{"compound": "GaN", "system": "sulfur substitutional on nitrogen paired with an oxygen substitutional on nitrogen, total magnetic moment 1 μB for q = +1 and 0 μB for q = 0", "method": "DD-r²SCAN", "remark": "one charge is never the lowest (negative U); the pair isn't bound at some charges; from an extrapolated curve; such values missed their lab check", "relaxation energy in charge state 0, from the equilibrium geometry of charge state +1 [eV]": 0.89}
{"compound": "reaction Ir(MeCp)(chd)* → Ir(chd)* + (MeCp)* on Ir(211) precovered with 5.5 H per nm²", "system": "1.82 nm² cell, chd: 1,3-cyclohexadiene", "method": "harmonic transition-state theory on optB88-vdW//rev-vdW-DF2", "remark": "the same calculation in rev-vdW-DF2 missed its lab check on clean surfaces' barriers; may be too fast, as any rise to the separated fragments isn't counted", "log10 of the probability of reaction per impinging gas molecule at 300 °C, provided the layer does not block it": 0.0}
{"compound": "monoclinic HfO2", "space_group": "P21/c", "system": "Nb on Hf's site next to Si on Hf's site, net spin 1 μB at charge 0 and 2 μB at charge -1, in a metastable form at charge -1", "method": "r²SCAN", "remark": "the host also self-traps holes; such values missed their lab check", "emission bandwidth at 0 K for hole capture by a center of charge -1 [eV]": 0.51}
{"compound": "Si on Zn's site with added H near the interface of amorphous Al2O3 on ZnO(11-20)", "system": "2.4 Å deep in ZnO, measured from interface 1", "method": "r²SCAN", "remark": "one site in one model; not checked against measurements", "reaction energy ΔE of passivation by atom exchange with H₂ molecules, for a Fermi level in the middle of the ZnO band gap (ΔE < 0 if exothermic) [eV]": -0.08}
{"compound": "Hf₀.₅Zr₀.₅O₂ in the tetragonal P42/nmc phase with 12.5% scandium and 6.25% molybdenum substitution on the cation sublattice", "system": "fully relaxed Hf₁₃Zr₁₃Sc₄Mo₂O₆₄ supercell, one special quasi-random structure", "method": "r²SCAN", "remark": "the same calculation in r2SCAN+rVV10 missed its lab check", "mean static k value at fixed strain": 49.5, "lowest eigenvalue of the clamped static dielectric tensor": 24.9, "intermediate principal static dielectric constant at constant strain": 51.2, "largest principal static relative permittivity ε^S": 72.4}
{"compound": "gaseous AuCl(C2H4)", "system": "name: chloro(ethylene)gold", "method": "G0W0@ωB97X-D3(BJ)//ωB97X-D3(BJ)", "remark": "not checked against measurements", "binding energy of occupied level 1, counted from the highest, with levels of like energy grouped [eV]": 9.8, "binding energy of occupied level 2, counted from the highest, with levels of like energy grouped [eV]": 10.0, "binding energy of occupied level 3, counted from the highest, with levels of like energy grouped [eV]": 10.4, "binding energy of occupied level 4, counted from the highest, with levels of like energy grouped [eV]": 11.4, "binding energy of occupied level 5, counted from the highest, with levels of like energy grouped [eV]": 11.6, "binding energy of occupied level 6, counted from the highest, with levels of like energy grouped [eV]": 11.9}
{"compound": "amorphous Si₃N₄ slab bearing 4.3 NH₂ and 4.3 NH per square nanometer of surface", "system": "band of the rock of CH3 bonded to Si (mixed with the antisymmetric Si-N stretch of N bonded to three Si; skeletal bend at Si bonded to three C and N; the 2nd highest in wavenumber of 4 such; one mode per cell) at the reacting site after the step N-H* + SiMe3(NMe2) → N-SiMe3* + HNMe2, 1.2 nm² supercell", "method": "GGA-PBEsol", "remark": "such values missed their lab check in r2SCAN+rVV10; one small patch, and a learned potential made the glass; the product may have lower forms", "harm. freq. [cm^-1]": 768}
{"compound": "the reaction Al(dmap)* → Al* + dmap* on Al/Cu-terminated η2-CuAl(001) (axes b < c < a)", "system": "dmap: 1-dimethylamino-2-propoxide", "method": "rev-vdW-DF2", "remark": "this method missed its lab check; DFT didn't follow the whole path", "forward barrier E_a,fwd, referenced to the adsorbed reactant [eV]": 1.29}
{"compound": "CCHCHCCHC(ads) → CHCCHCHC(ads) + C(ads) on tetragonal MoSi₂(110) with mixed Mo–Si termination", "method": "optB88-vdW//rev-vdW-DF2", "remark": "the same calculation in rev-vdW-DF2 missed its lab check", "forward barrier E_a,fwd, referenced to the adsorbed reactant [eV]": 1.76}
{"compound": "O vacancy near the interface of ZrO₂/SiO₂ on Si(001)", "system": "d = 3.7 Å on the amorphous ZrO₂ side of interface 3 (second SiO₂/ZrO₂ interface), coordinated by 3 Zr", "method": "TASK", "remark": "one site in one model; a lower structure may be missing; the same calculation in HSE06 missed its lab check", "Hubbard U of the defect level, U_eff, with q = +1 as the middle charge state [eV]": -0.10}
{"compound": "tetragonal (P42/nmc) Hf0.25Zr0.75O2 with Mg on 3.12% of the cation sites and compensating vacancies on 1.56% of the O sites", "system": "stress-free, one quasi-random Zr24Hf7MgO63 cell", "method": "r²SCAN", "remark": "the same calculation in r2SCAN+rVV10 missed its lab check", "mean static k value at fixed strain": 62.7, "lowest eigenvalue of the clamped static dielectric tensor": 18.9, "intermediate principal static dielectric constant at constant strain": 77.3, "largest principal static relative permittivity ε^S": 91.9}
{"compound": "Pd₂Si", "space_group": "P6̄2m, no. 189", "system": "osmium interstitial migration", "method": "r²SCAN", "remark": "not checked against measurements; the whole cell distorts, so it may depend on the cell's size", "in-plane migration barrier, (001) plane [eV]": 2.44, "migration barrier in all three dimensions [eV]": 3.23, "dissolution energy of Os at the rate-limiting saddle point (reference: bulk osmium) [eV]": 4.10, "interstitial migration energy E_m along a path that never takes a substitutional site [eV]": 3.04}